Calculated properties

With r2SCAN, we obtain for orthorhombic CaRhZn₂Ga [Imm2, #44] a lightness (L*) of 79, a redness (a*) of 4, a CIE b* of 5 and a C* (CIELAB color) of 6.
Calculations on orthorhombic Y₃Ir₂Ga₉ [Immm, #71] with r2SCAN yield a lightness (L*) of 80, a redness (a*) of 3, a CIE b* of 2 and a C* (CIELAB color) of 4.
Calculations on kravtsovite (PdAg₂S) with r2SCAN yield a lightness (L*) of 69, a redness (a*) of -1, a CIE b* of -1 and a C* (CIELAB color) of 2.
With r2SCAN, we obtain for BaNiCuP2 [I-4m2] a lightness (L*) of 60, a redness (a*) of 0.00, a CIE b* of 3 and a C* (CIELAB color) of 3.
With r2SCAN, we obtain for rhombohedral Ca₄ScTa₃N₈ [R3̄m, #166] a lightness (L*) of 47, a redness (a*) of -3, a CIE b* of -20 and a C* (CIELAB color) of 20.
With r2SCAN, we obtain for Sr2Ir3PdGa4 [P-4m2] a lightness (L*) of 81, a redness (a*) of 1, a CIE b* of 3 and a C* (CIELAB color) of 3.
Calculations on tetragonal BaYAg₂ [P4/mmm, #123] with r2SCAN yield a lightness (L*) of 67, a redness (a*) of -6, a CIE b* of -9 and a C* (CIELAB color) of 11.
With r2SCAN, we obtain for orthorhombic RuPt₂ [Immm, #71] a lightness (L*) of 89, a redness (a*) of 0.00, a CIE b* of 0.00 and a C* (CIELAB color) of 1.
With r2SCAN, we obtain for tetragonal Ag₃Au₄ [I4/mmm, #139] a lightness (L*) of 89, a redness (a*) of 5, a CIE b* of 19 and a C* (CIELAB color) of 20.
With r2SCAN, we obtain for cubic NbRhZn₂ [F4̄3m, #216] a lightness (L*) of 84, a redness (a*) of 2, a CIE b* of 6 and a C* (CIELAB color) of 7.
Calculations on Sr2P [R-3m] with r²SCAN+rVV10 yield a lightness (L*) of 57, a redness (a*) of -10, a CIE b* of -7 and a C* (CIELAB color) of 13.
With r2SCAN, we obtain for rhombohedral Ba₂SrZn₉ [R3̄m, #166] a lightness (L*) of 80, a redness (a*) of 1, a CIE b* of -2 and a C* (CIELAB color) of 2.
Calculations on tetragonal La₂Cu₃AuGe₄ [P4̄m2, #115] with r2SCAN yield a lightness (L*) of 78, a redness (a*) of -2, a CIE b* of 1 and a C* (CIELAB color) of 3.
With r2SCAN, we obtain for tetragonal Zr₃Cu₄ [I4/mmm, #139] a lightness (L*) of 79, a redness (a*) of -1, a CIE b* of -1 and a C* (CIELAB color) of 1.
Calculations on tetragonal ScTi₂AlN [P4/mmm, #123] with r2SCAN yield a lightness (L*) of 76, a redness (a*) of 1, a CIE b* of -6 and a C* (CIELAB color) of 6.
Calculations on Sr2LaYSe4 [P2/m] with r²SCAN+rVV10 yield a lightness (L*) of 37, a redness (a*) of 12, a CIE b* of 0.00 and a C* (CIELAB color) of 12.
With r2SCAN, we obtain for Y3Ag4Ge4 [Immm] a lightness (L*) of 74, a redness (a*) of 1, a CIE b* of -1 and a C* (CIELAB color) of 2.
Calculations on tetragonal Zr₂MnRh [P4/mmm, #123] with r2SCAN yield a lightness (L*) of 79, a redness (a*) of 1, a CIE b* of 10 and a C* (CIELAB color) of 10.
Calculations on rhombohedral Zr₆AlO [R3̄, #148] with r2SCAN yield a lightness (L*) of 78, a redness (a*) of 1, a CIE b* of 3 and a C* (CIELAB color) of 3.
Calculations on alpha-CeAl₃ [P6₃/mmc, #194] with r2SCAN yield a lightness (L*) of 80, a redness (a*) of 1, a CIE b* of 3 and a C* (CIELAB color) of 3.
Calculations on tetragonal Pt₂ZnAl [P4/mmm, #123] with r2SCAN yield a lightness (L*) of 76, a redness (a*) of 8, a CIE b* of 6 and a C* (CIELAB color) of 10.
With r2SCAN, we obtain for hexagonal La₂B₃Cl [P6̄m2, #187] a lightness (L*) of 69, a redness (a*) of 5, a CIE b* of 0.00 and a C* (CIELAB color) of 5.
Calculations on orthorhombic CaRh₂B₂ [Fddd, #70] with r2SCAN yield a lightness (L*) of 76, a redness (a*) of -4, a CIE b* of 3 and a C* (CIELAB color) of 5.
Calculations on La4RuIn [F-43m] with r2SCAN yield a lightness (L*) of 81, a redness (a*) of 1, a CIE b* of 2 and a C* (CIELAB color) of 2.
Calculations on tetragonal ScCoRh₂B [P4/mmm, #123] with r2SCAN yield a lightness (L*) of 81, a redness (a*) of -4, a CIE b* of 1 and a C* (CIELAB color) of 5.
Calculations on cubic MgAuSb [F4̄3m, #216] with r2SCAN yield a lightness (L*) of 72, a redness (a*) of -1, a CIE b* of -3 and a C* (CIELAB color) of 3.
Calculations on RhCuAuZn [Pmmm] with r2SCAN yield a lightness (L*) of 78, a redness (a*) of 1, a CIE b* of 3 and a C* (CIELAB color) of 4.
Calculations on tetragonal Sc₂Cu₂Sb [P4/mbm, #127] with r2SCAN yield a lightness (L*) of 77, a redness (a*) of 3, a CIE b* of 2 and a C* (CIELAB color) of 4.
With r2SCAN, we obtain for SrPtGa2Ge [Imm2] a lightness (L*) of 78, a redness (a*) of 0.00, a CIE b* of -1 and a C* (CIELAB color) of 1.
Calculations on hexagonal La₂ScMg₆ [P6/mmm, #191] with r2SCAN yield a lightness (L*) of 86, a redness (a*) of -3, a CIE b* of 1 and a C* (CIELAB color) of 4.
With r2SCAN, we obtain for monoclinic Ca₂AuAl [P2₁/m, #11] a lightness (L*) of 83, a redness (a*) of 4, a CIE b* of 9 and a C* (CIELAB color) of 9.
With r2SCAN, we obtain for monoclinic CaPtP₂ [P2/m, #10] a lightness (L*) of 70, a redness (a*) of 1, a CIE b* of 1 and a C* (CIELAB color) of 1.